Relaxed structures from a DFT study of Ga on Hf's site near the interface of amorphous HfO2 on amorphous In3GaZn2O8

They can include metastable forms and reference structures, such as a clean host or a free molecule. Learned potentials proposed many of the starting structures, and made any amorphous part.

A periodic cell (Ga11Hf39In30O160Zn20, charge -1), relaxed in r2SCAN:
260
Lattice="11 0 0 0 11 0 0 0 26.6804" pbc="T T T"
In 1.775 9.288 0.168
O 4.348 5.755 0.338
Ga 0.859 4.067 0.719
O 3.477 8.269 0.751
O 5.475 10.945 0.79
O 10.536 5.383 0.892
Zn 5.114 1.817 0.979
In 9.661 1.82 0.968
O 0.435 7.805 1.076
O 7.005 5.318 1.465
Zn 6.96 7.449 1.487
O 7.554 9.561 1.535
O 8.914 7.301 1.582
In 9.678 9.401 1.768
In 1.952 0.949 1.902
O 0.624 2.595 1.9
O 0.755 10.219 1.871
O 1.954 5.044 1.969
In 3.671 6.495 2.121
In 4.81 9.482 2.052
Zn 7.159 0.348 2.246
In 8.903 5.246 2.332
O 3.616 2.166 2.36
Zn 5.925 4.089 2.443
Ga 0.739 6.462 2.355
O 9.236 0.416 2.486
O 6.404 2.257 2.551
O 9.171 3.192 2.768
O 5.393 7.599 2.803
O 3.139 10.453 2.978
Zn 3.036 3.786 3.259
O 2.116 7.338 3.281
O 4.608 5.007 3.473
O 10.54 5.914 3.647
O 5.799 10.679 3.633
In 1.554 9.254 3.689
Zn 4.317 0.927 3.803
Zn 7.757 2.39 3.949
O 10.302 9.088 3.878
In 0.013 3.39 3.976
O 7.92 5.616 4.244
O 0.688 1.299 4.278
In 9.964 0.128 4.503
In 5.793 6.557 4.667
In 9.273 7.368 4.652
O 1.885 3.926 4.779
O 7.314 8.069 4.919
O 8.038 0.681 4.972
In 6.67 9.92 5.363
O 3.519 1.346 5.47
O 9.821 3.671 5.649
O 7.071 3.088 5.675
O 3.854 6.901 5.686
O 1.87 9.28 5.755
Ga 8.11 4.64 5.851
In 1.554 1.188 6.216
In 2.622 5.254 6.199
O 6.323 5.49 6.369
O 4.768 9.688 6.386
O 10.683 0.037 6.52
O 9.922 7.928 6.547
Ga 3.369 8.457 6.533
Ga 4.267 0.409 6.878
Zn 5.508 3.583 6.857
In 7.642 1.431 6.957
Zn 0.337 9.174 6.965
O 7.494 10.355 7.236
O 5.576 1.564 7.413
O 3.827 4.217 7.492
O 8.817 5.313 7.458
O 1.03 5.529 7.463
In 10.585 3.984 7.669
O 2.742 0.316 7.886
O 0.861 2.266 7.922
Ga 9.148 7.058 7.929
O 9.085 2.324 8.094
Zn 6.382 6.054 8.172
O 2.854 8.088 8.278
In 10.326 0.573 8.557
O 6.336 4.074 8.807
O 7.541 7.557 8.751
O 0.507 9.754 8.86
Zn 1.469 6.723 8.961
In 7.03 9.679 9.111
Zn 2.14 1.942 9.347
O 10.414 7.019 9.28
Zn 5.417 1.311 9.415
In 4.312 4.46 9.541
In 2.65 9.812 9.502
O 4.971 10.38 9.607
O 7.285 1.192 9.722
O 9.062 10.024 9.744
In 8.02 3.348 9.754
O 10.049 4.24 9.801
O 5.273 6.428 9.816
O 3.99 2.444 9.891
O 2.647 5.638 10.228
Ga 10.519 8.792 10.253
O 10.439 1.202 10.515
O 2.315 0.457 10.733
O 1.335 7.998 10.712
Ga 9.801 5.906 10.776
In 7.005 7.058 11.002
In 3.748 7.203 11.076
O 1.653 2.963 11.191
O 8.003 5.255 11.167
O 6.645 9.09 11.181
In 8.544 0.559 11.26
O 9.164 7.655 11.332
In 10.606 3.033 11.594
O 3.539 9.156 11.596
Ga 5.146 10.129 11.574
Zn 0.769 0.384 11.849
O 8.496 2.69 11.773
In 3.557 1.924 11.934
O 4.049 4.074 12.099
In 2.027 4.793 12.11
O 10.807 9.69 12.074
O 5.428 0.894 12.24
O 10.866 5.242 12.179
O 5.377 6.77 12.532
In 1.343 8.345 12.786
Zn 8.045 4.212 12.904
In 9.127 8.791 13.1
O 8.078 10.7 13.058
O 10.805 1.502 13.152
O 2.569 6.586 13.202
Ga 4.974 5.112 13.264
O 2.593 0.992 13.565
O 5.201 9.856 13.676
O 6.392 4.112 13.802
O 10.704 7.508 13.878
O 1.212 3.922 13.958
Zn 5.858 8.046 13.985
O 7.712 7.693 14.064
Hf 6.346 0.432 14.226
Zn 3.372 10.37 14.338
O 9.196 4.59 14.413
Hf 10.969 5.592 14.383
Zn 9.757 0.714 14.675
Hf 1.165 2.027 14.695
O 2.234 8.775 14.672
O 4.301 5.303 15
O 5.185 1.942 15.092
O 8.057 0.463 15.407
Hf 3.12 6.994 15.351
O 0.457 10.936 15.375
Zn 8.273 6.723 15.575
O 10.416 2.424 15.669
O 4.881 7.981 15.67
Hf 5.801 3.911 15.777
O 1.474 5.912 15.843
O 2.44 2.394 16.228
O 5.83 10.771 16.175
O 9.985 5.964 16.256
O 3.09 10.738 16.283
O 7.466 2.825 16.384
Hf 9.245 3.872 16.437
O 6.92 5.474 16.384
Hf 1.346 9.745 16.676
Hf 4.32 1.219 16.852
O 7.628 7.959 17.047
Hf 5.793 8.945 17.203
Hf 7.771 0.939 17.333
O 4.636 3.419 17.345
O 2.478 7.843 17.281
O 10.778 8.305 17.375
O 0.119 4.125 17.596
Hf 0.629 6.435 17.669
O 9.457 10.704 17.667
Hf 2.003 3.333 17.918
O 8.608 4.671 18.213
O 5.926 1.289 18.315
O 9.222 2.102 18.251
Hf 9.023 8.826 18.343
Hf 7.057 6.038 18.355
O 5.286 7.403 18.427
O 4.467 9.917 18.513
O 7.202 10.039 18.522
O 1.266 10.693 18.464
O 3.338 1.888 18.668
O 2.164 5.201 18.722
O 0.875 2.154 19.127
Hf 10.466 0.583 19.236
O 5.951 4.836 19.338
Hf 10.029 3.704 19.445
Hf 3.579 8.162 19.38
Hf 5.223 3.012 19.454
O 10.653 5.896 19.506
O 8.315 7.215 19.506
O 1.461 7.738 19.741
O 10 9.505 19.992
Hf 5.87 10.701 20.037
Hf 2.483 0.685 20.092
O 6.818 2.475 20.51
O 4.506 1.063 20.702
O 9.805 1.963 20.712
O 8.691 4.529 20.734
Hf 1.5 5.801 20.652
O 3.595 6.588 20.657
O 2.691 9.718 20.725
O 5.056 9.035 20.894
O 0.615 0.196 21.006
O 0.464 4.016 21.038
O 4.255 3.703 21.133
Hf 9.263 6.373 21.165
Hf 0.674 9.091 21.209
O 7.3 10.67 21.384
O 2.278 1.938 21.706
O 0.071 7.01 21.884
Hf 7.482 3.503 22.019
Hf 0.301 2.149 22.089
O 8.008 7.641 22.123
Hf 4.37 5.495 22.223
O 6.387 5.218 22.389
O 2.23 5.656 22.546
Hf 3.886 9.129 22.601
Hf 4.144 2.141 22.654
Hf 8.133 9.562 22.712
O 1.937 8.578 22.824
O 10.155 9.439 22.813
O 4.194 0.029 23.035
O 8.83 5.373 23.097
O 6.163 2.385 23.246
O 8.867 2.625 23.305
O 4.777 7.362 23.265
O 4.006 4.062 23.631
O 0.535 0.69 23.717
O 0.449 3.258 23.809
Hf 7.22 6.614 23.815
Hf 1.337 6.884 23.852
O 7.151 8.688 24.282
O 8.511 10.961 24.284
O 3.219 1.79 24.517
Hf 9.727 4.184 24.544
Hf 7.425 1.741 24.747
Hf 10.425 10.267 24.718
O 10.901 5.918 24.896
O 3.775 9.246 24.856
Ga 4.061 0.12 25.04
O 5.727 5.805 25.002
O 5.955 0.29 25.052
O 2.791 6.353 25.076
Hf 1.232 1.866 25.241
O 0.549 8.53 25.21
O 8.044 3.539 25.517
O 8.362 6.308 25.504
Hf 3.906 4.335 25.609
Hf 4.481 7.441 25.607
O 10.95 0.525 26.233
O 10.618 3.088 26.187
O 9.242 9.16 26.192
Hf 7.145 9.948 26.167
O 5.349 3.167 26.338
O 2.199 3.51 26.256
Zn 6.798 4.775 26.322
Hf 10.008 7.138 26.349
O 2.559 0.29 26.465
O 6.036 8.266 26.623
O 7.958 0.981 26.659

A periodic cell (Ga11Hf39In30O160Zn20, net moment 1 μB), relaxed in r2SCAN:
260
Lattice="11 0 0 0 11 0 0 0 26.6804" pbc="T T T"
O 4.372 5.893 0.327
In 1.676 9.323 0.258
O 5.108 0.038 0.546
Ga 0.861 4.073 0.697
O 3.454 8.364 0.669
O 10.515 5.393 0.887
In 9.645 1.842 0.953
Zn 5.049 1.906 1.075
O 0.382 7.819 1.11
O 7.01 5.343 1.422
Zn 6.896 7.428 1.431
O 7.411 9.684 1.475
O 8.849 7.354 1.583
In 9.589 9.407 1.787
O 0.599 2.641 1.915
O 1.962 5.081 1.911
O 0.68 10.241 1.932
In 1.883 0.975 2.025
In 4.83 9.548 1.979
In 3.652 6.573 2.102
Zn 7.207 0.442 2.277
In 8.883 5.269 2.332
O 3.574 2.185 2.434
Zn 5.906 4.133 2.385
Ga 0.722 6.457 2.358
O 9.225 0.428 2.476
O 6.424 2.295 2.51
O 9.144 3.208 2.76
O 5.371 7.66 2.767
O 3.114 10.433 2.978
Zn 3.027 3.849 3.26
O 2.092 7.356 3.265
O 4.607 5.057 3.425
O 10.514 5.923 3.641
O 5.777 10.739 3.553
In 1.511 9.256 3.709
Zn 4.249 0.899 3.849
O 10.24 9.098 3.89
Zn 7.738 2.455 3.966
In 10.991 3.415 3.982
O 7.897 5.629 4.242
O 0.68 1.3 4.267
In 9.937 0.142 4.509
In 5.765 6.584 4.652
In 9.234 7.377 4.663
O 1.859 3.991 4.755
O 8 0.703 4.945
O 7.275 8.102 4.869
In 6.631 9.95 5.32
O 3.483 1.364 5.502
O 9.789 3.669 5.644
O 7.045 3.105 5.686
O 3.826 6.921 5.66
O 1.835 9.3 5.763
Ga 8.081 4.659 5.862
In 1.526 1.153 6.234
In 2.603 5.273 6.213
O 4.735 9.716 6.333
O 6.307 5.521 6.361
O 10.648 0.038 6.517
Ga 3.348 8.473 6.522
O 9.894 7.922 6.552
Ga 4.247 0.419 6.904
Zn 5.489 3.595 6.87
In 7.621 1.433 6.959
Zn 0.303 9.168 6.977
O 7.454 10.357 7.207
O 5.559 1.575 7.417
O 3.816 4.243 7.5
O 8.804 5.307 7.466
O 1.007 5.529 7.47
In 10.57 3.976 7.671
O 2.721 0.298 7.902
O 0.845 2.254 7.925
Ga 9.139 7.047 7.944
O 9.072 2.323 8.089
Zn 6.353 6.064 8.173
O 2.84 8.089 8.261
In 10.305 0.574 8.565
O 6.326 4.08 8.804
O 7.531 7.555 8.753
O 0.487 9.755 8.859
Zn 1.466 6.719 8.968
In 7.019 9.674 9.096
O 10.412 7.016 9.288
Zn 5.409 1.308 9.424
Zn 2.126 1.93 9.355
In 2.63 9.791 9.518
In 4.303 4.458 9.555
O 4.965 10.374 9.599
O 7.278 1.196 9.71
O 9.046 10.022 9.735
In 8.01 3.353 9.756
O 10.043 4.234 9.804
O 5.265 6.428 9.823
O 3.978 2.438 9.888
O 2.64 5.641 10.237
Ga 10.507 8.791 10.256
O 10.428 1.191 10.524
O 2.31 0.445 10.743
O 1.343 8.017 10.707
Ga 9.8 5.898 10.784
In 7.006 7.057 10.999
In 3.751 7.194 11.1
O 1.649 2.953 11.195
O 8.001 5.251 11.171
O 6.643 9.087 11.176
In 8.523 0.555 11.256
O 9.165 7.652 11.336
In 10.601 3.022 11.596
O 3.546 9.15 11.614
Ga 5.148 10.125 11.568
O 8.491 2.684 11.773
Zn 0.761 0.378 11.852
In 3.556 1.913 11.934
O 4.053 4.068 12.093
In 2.027 4.782 12.112
O 10.805 9.683 12.079
O 5.431 0.885 12.238
O 10.867 5.231 12.186
O 5.388 6.754 12.539
In 1.347 8.344 12.791
Zn 8.051 4.206 12.907
In 9.131 8.787 13.105
O 8.072 10.693 13.054
O 10.821 1.499 13.165
O 2.576 6.583 13.2
Ga 4.985 5.093 13.263
O 2.611 0.992 13.581
O 5.214 9.852 13.693
O 6.396 4.079 13.8
O 10.713 7.498 13.883
O 1.231 3.919 13.969
Zn 5.869 8.039 13.976
O 7.722 7.686 14.068
Hf 6.361 0.42 14.226
Zn 3.383 10.364 14.344
O 9.197 4.589 14.419
Hf 10.977 5.582 14.387
Zn 9.777 0.71 14.684
Hf 1.185 2.025 14.704
O 2.242 8.767 14.683
O 4.314 5.284 15.002
O 5.192 1.921 15.107
Hf 3.134 6.977 15.346
O 8.078 0.435 15.408
O 0.479 10.934 15.392
Zn 8.292 6.694 15.559
O 10.43 2.419 15.674
O 4.895 7.964 15.663
Hf 5.811 3.888 15.774
O 1.488 5.9 15.844
O 5.862 10.769 16.202
O 2.455 2.362 16.259
O 10.003 5.943 16.268
O 3.119 10.719 16.3
O 7.477 2.797 16.391
Hf 9.253 3.854 16.439
O 6.951 5.44 16.378
Hf 1.37 9.731 16.674
Hf 4.346 1.201 16.872
O 7.646 7.928 17.044
Hf 5.811 8.919 17.189
Hf 7.781 0.912 17.333
O 2.506 7.815 17.291
O 4.661 3.393 17.357
O 10.806 8.285 17.375
O 0.142 4.1 17.611
Hf 0.654 6.414 17.667
O 9.47 10.681 17.672
Hf 2.024 3.308 17.941
O 8.623 4.643 18.223
O 9.239 2.075 18.26
Hf 7.083 6.022 18.341
Hf 9.047 8.799 18.329
O 5.947 1.267 18.359
O 5.304 7.369 18.412
O 4.487 9.876 18.516
O 7.216 10.001 18.517
O 1.284 10.666 18.48
O 3.381 1.88 18.725
O 2.191 5.181 18.731
O 0.9 2.119 19.144
Hf 10.474 0.558 19.243
O 5.965 4.835 19.341
Hf 10.047 3.674 19.445
Hf 3.606 8.116 19.364
Hf 5.257 3.022 19.465
O 10.68 5.874 19.513
O 8.341 7.192 19.496
O 1.488 7.71 19.747
O 10.021 9.469 19.992
Hf 5.901 10.634 20.03
Hf 2.479 0.655 20.1
O 6.824 2.487 20.545
O 4.512 0.988 20.743
O 9.83 1.941 20.715
O 8.72 4.516 20.736
Hf 1.522 5.773 20.655
O 3.614 6.552 20.675
O 2.721 9.692 20.732
O 5.09 8.964 20.88
O 0.628 0.17 21.018
O 0.496 3.986 21.042
Hf 9.292 6.358 21.144
O 4.277 3.68 21.17
Hf 0.698 9.064 21.197
O 7.375 10.647 21.324
O 2.315 1.889 21.748
O 0.096 6.991 21.89
Hf 7.507 3.525 22.035
Hf 0.328 2.131 22.095
O 8.033 7.617 22.107
Hf 4.363 5.464 22.25
O 6.387 5.228 22.394
O 2.236 5.636 22.565
Hf 3.914 9.103 22.58
O 4.521 0.05 22.736
Hf 4.179 2.148 22.71
Hf 8.176 9.539 22.669
O 1.96 8.577 22.839
O 10.189 9.406 22.801
O 8.84 5.347 23.103
O 6.197 2.438 23.278
O 8.916 2.602 23.285
O 4.744 7.371 23.265
O 0.577 0.659 23.728
O 3.988 4.029 23.694
O 0.491 3.226 23.817
Hf 7.25 6.602 23.806
Hf 1.324 6.885 23.838
O 7.191 8.672 24.249
O 8.554 10.929 24.259
O 3.307 1.554 24.523
Hf 9.775 4.154 24.53
Hf 7.49 1.722 24.702
O 3.896 9.413 24.742
Hf 10.458 10.247 24.697
O 6.032 0.273 24.939
O 10.902 5.91 24.899
O 5.718 5.844 24.986
O 2.793 6.399 25.074
O 0.551 8.516 25.232
Hf 1.274 1.803 25.27
Ga 4.168 0.137 25.508
O 8.067 3.531 25.496
O 8.353 6.33 25.513
Hf 4.481 7.522 25.55
Hf 3.89 4.445 25.656
Hf 7.21 9.944 26.069
O 10.899 0.525 26.217
O 10.643 3.082 26.186
O 2.221 3.493 26.231
O 9.243 9.167 26.202
Zn 6.814 4.771 26.279
Hf 10.005 7.132 26.351
O 5.291 3.283 26.456
O 2.43 0.334 26.57
O 7.937 0.984 26.638
O 6.027 8.326 26.577

A periodic cell (Ga11Hf39In30O160Zn20, charge +1), relaxed in r2SCAN:
260
Lattice="11 0 0 0 11 0 0 0 26.6804" pbc="T T T"
O 5.242 3.399 0.039
O 4.365 5.926 0.339
In 1.687 9.326 0.252
O 5.077 10.997 0.525
Ga 0.841 4.087 0.701
O 3.444 8.351 0.711
O 10.485 5.399 0.89
In 9.634 1.855 0.954
Zn 4.952 1.82 1.08
O 0.381 7.816 1.111
O 7.021 5.396 1.404
Zn 6.902 7.455 1.451
O 7.399 9.671 1.475
O 8.85 7.377 1.614
In 9.605 9.412 1.782
O 0.566 2.653 1.918
O 1.942 5.084 1.919
O 0.669 10.232 1.934
In 1.839 0.975 2.047
In 4.793 9.539 1.993
Zn 5.764 4.105 2.056
In 3.633 6.575 2.126
Zn 7.18 0.461 2.197
In 8.859 5.26 2.349
Ga 0.706 6.458 2.366
O 9.194 0.422 2.459
O 3.53 2.168 2.456
O 6.393 2.273 2.473
O 9.111 3.202 2.781
O 5.37 7.661 2.773
O 3.094 10.433 2.996
Zn 3.031 3.853 3.271
O 2.069 7.348 3.293
O 4.63 5.026 3.354
O 5.771 10.741 3.523
O 10.498 5.915 3.645
In 1.492 9.253 3.718
Zn 4.237 0.892 3.853
Zn 7.641 2.462 3.943
O 10.225 9.113 3.899
In 10.979 3.423 3.977
O 0.663 1.297 4.257
O 7.9 5.63 4.27
In 9.907 0.159 4.505
In 5.775 6.529 4.615
In 9.223 7.388 4.66
O 1.853 3.988 4.761
O 7.968 0.711 4.941
O 7.255 8.081 4.89
In 6.619 9.942 5.297
O 3.48 1.377 5.505
O 3.838 6.909 5.644
O 7.057 3.1 5.709
O 9.806 3.671 5.662
O 1.835 9.308 5.767
Ga 8.111 4.644 5.865
In 1.519 1.145 6.223
In 2.61 5.274 6.205
O 4.725 9.728 6.311
O 6.282 5.484 6.369
O 10.635 0.044 6.513
O 9.901 7.913 6.549
Ga 3.352 8.466 6.503
Ga 4.245 0.425 6.9
Zn 5.505 3.597 6.865
In 7.631 1.415 6.968
Zn 0.298 9.172 6.971
O 7.429 10.348 7.197
O 5.556 1.593 7.413
O 3.833 4.237 7.493
O 8.796 5.305 7.473
O 1.03 5.518 7.488
In 10.578 3.972 7.684
O 2.723 0.302 7.903
O 0.85 2.25 7.923
Ga 9.141 7.048 7.94
O 9.078 2.319 8.095
Zn 6.361 6.062 8.177
O 2.844 8.081 8.244
In 10.321 0.577 8.571
O 7.531 7.551 8.748
O 6.326 4.078 8.803
O 0.494 9.755 8.854
Zn 1.472 6.725 8.978
In 7.021 9.67 9.093
Zn 2.135 1.916 9.347
O 10.414 7.013 9.281
Zn 5.413 1.304 9.426
In 2.642 9.78 9.506
In 4.311 4.455 9.564
O 4.969 10.373 9.591
O 7.282 1.191 9.699
O 9.05 10.027 9.729
In 8.011 3.357 9.753
O 10.047 4.233 9.803
O 5.274 6.422 9.829
O 3.981 2.435 9.883
O 2.644 5.636 10.235
Ga 10.509 8.796 10.249
O 10.44 1.185 10.538
O 2.311 0.438 10.73
O 1.337 8.005 10.691
Ga 9.805 5.902 10.781
In 7.011 7.059 11.01
In 3.763 7.178 11.12
O 1.651 2.937 11.197
O 8.009 5.254 11.172
O 6.652 9.094 11.172
In 8.523 0.554 11.254
O 9.172 7.659 11.329
In 10.6 3.027 11.597
O 3.543 9.144 11.59
Ga 5.147 10.118 11.57
O 8.49 2.683 11.764
Zn 0.784 0.388 11.868
In 3.567 1.913 11.931
O 4.061 4.067 12.088
In 2.031 4.771 12.113
O 10.828 9.686 12.075
O 5.435 0.883 12.23
O 10.872 5.227 12.178
O 5.401 6.754 12.545
In 1.351 8.329 12.782
Zn 8.048 4.202 12.908
In 9.146 8.785 13.107
O 8.097 10.699 13.064
O 10.796 1.489 13.165
O 2.593 6.577 13.177
Ga 4.988 5.092 13.269
O 2.583 0.963 13.544
O 5.213 9.848 13.676
O 6.398 4.081 13.806
O 10.717 7.485 13.871
O 1.217 3.893 13.954
Zn 5.875 8.039 13.99
O 7.729 7.688 14.065
Hf 6.359 0.418 14.235
Zn 3.383 10.351 14.339
O 9.207 4.561 14.415
Hf 10.976 5.568 14.383
Zn 9.758 0.685 14.674
Hf 1.186 1.997 14.702
O 2.244 8.76 14.665
O 4.317 5.288 15.004
O 5.194 1.924 15.097
O 8.069 0.423 15.423
Hf 3.133 6.984 15.35
O 0.474 10.933 15.389
Zn 8.293 6.717 15.573
O 10.409 2.405 15.655
O 4.896 7.966 15.671
Hf 5.81 3.893 15.783
O 1.488 5.887 15.827
O 2.454 2.368 16.228
O 5.842 10.756 16.184
O 9.997 5.944 16.259
O 3.109 10.72 16.286
O 7.474 2.797 16.395
Hf 9.241 3.86 16.447
O 6.968 5.436 16.384
Hf 1.37 9.726 16.687
Hf 4.343 1.198 16.861
O 7.646 7.937 17.053
Hf 5.81 8.925 17.201
Hf 7.79 0.92 17.346
O 2.479 7.815 17.262
O 4.642 3.401 17.353
O 10.8 8.287 17.383
O 0.148 4.099 17.586
Hf 0.661 6.419 17.654
O 9.478 10.69 17.685
Hf 2.04 3.32 17.916
O 9.259 2.093 18.241
O 8.638 4.654 18.234
O 5.949 1.272 18.334
Hf 9.047 8.809 18.347
Hf 7.08 6.027 18.35
O 5.312 7.37 18.426
O 4.489 9.882 18.521
O 7.216 10.016 18.52
O 1.294 10.67 18.48
O 3.364 1.871 18.679
O 2.195 5.186 18.721
O 0.911 2.14 19.134
Hf 10.496 0.566 19.244
O 5.982 4.813 19.333
Hf 10.079 3.681 19.445
Hf 3.642 8.125 19.423
Hf 5.244 2.996 19.472
O 10.701 5.881 19.509
O 8.35 7.19 19.5
O 1.525 7.723 19.766
O 10.031 9.474 20.005
Hf 5.892 10.661 20.038
Hf 2.508 0.672 20.102
O 6.852 2.489 20.52
O 4.54 1.061 20.685
O 9.848 1.949 20.708
O 8.748 4.515 20.744
Hf 1.545 5.779 20.655
O 3.637 6.53 20.691
O 2.739 9.716 20.751
O 5.094 8.975 20.888
O 0.646 0.183 21.016
O 0.515 3.99 21.044
Hf 9.308 6.363 21.147
O 4.307 3.678 21.194
Hf 0.723 9.078 21.207
O 7.37 10.668 21.331
O 2.333 1.894 21.755
O 0.112 6.991 21.895
Hf 7.51 3.528 22.018
Hf 0.345 2.137 22.094
O 8.038 7.626 22.098
Hf 4.368 5.442 22.284
O 6.396 5.231 22.387
O 2.244 5.627 22.575
Hf 3.929 9.152 22.615
Hf 8.197 9.546 22.647
Hf 4.201 2.082 22.715
O 10.208 9.414 22.802
O 4.464 0.022 22.869
O 1.968 8.584 22.853
O 8.835 5.363 23.108
O 6.224 2.415 23.275
O 8.931 2.609 23.271
O 4.791 7.391 23.299
O 0.595 0.665 23.738
O 4.02 3.999 23.727
O 0.495 3.234 23.819
Hf 7.226 6.623 23.784
Hf 1.335 6.886 23.834
O 7.208 8.696 24.235
O 8.569 10.929 24.252
Hf 9.784 4.157 24.514
O 3.313 1.594 24.58
Hf 7.526 1.715 24.68
Hf 10.475 10.251 24.696
O 3.824 9.364 24.833
O 10.901 5.918 24.898
O 6.037 0.283 24.968
O 5.714 5.819 24.988
O 2.801 6.362 25.077
O 0.551 8.514 25.241
Hf 1.273 1.816 25.285
Ga 4.146 0.113 25.459
O 8.062 3.521 25.488
O 8.34 6.354 25.507
Hf 4.477 7.51 25.569
Hf 3.877 4.457 25.672
Hf 7.221 9.921 26.045
O 10.882 0.538 26.222
O 10.629 3.095 26.185
O 2.202 3.515 26.24
Zn 6.907 4.859 26.242
O 9.247 9.17 26.207
Hf 10.01 7.133 26.346
O 2.41 0.345 26.591
O 7.932 0.97 26.643
O 6.049 8.312 26.561
